Simulation summary

1. fcc Cu Σ11 (113)[1-10] symmetric tilt GB with B at the boundary, boundary loaded with 1.18 solute atoms per nm²: RPBE (remark: the same calculation in r2SCAN missed its lab check) ΔE_seg of the lowest-energy segregation site vs. the most stable bulk Cu site (negative = favourable) -0.97 eV